Within r²SCAN-L, AgNa₄I₅ (R-3m, no. 166) is found to have a CBM effective mass of 0.34 mₑ.

Within r²SCAN+D3(BJ), a 2D form of GaInSSe (P3m1, no. 156) (2-layer) is found to have a CBM effective mass of 0.20 mₑ.

LiCsTeBr₄Cl₂ (C2, no. 5) was studied in AM05, where its CBM effective mass equals 1.67 mₑ.

Within PBEsol+D3(BJ), Ge3As2P (C2/m) (remark: doubtful) is found to have a CBM effective mass of 0.16 mₑ.

PbInClI₂ (Cmcm, no. 63) was studied in GGA-PBEsol, where its CBM effective mass equals 0.40 mₑ.

V₄O₂H₇F (P1, no. 1) was studied in r2SCAN meta-GGA (remark: doubtful), where its CBM effective mass equals 1.31 mₑ.

ordered Cs₁.₅Na₁.₅As (R-3m, no. 166) was studied in GGA-PBEsol (remark: doubtful: the gap is so narrow that the bands may be inverted), where its CBM effective mass equals 0.12 mₑ.

Within GGA-PBEsol, AgAlSeSO8 (Cm) is found to have a CBM effective mass of 0.59 mₑ.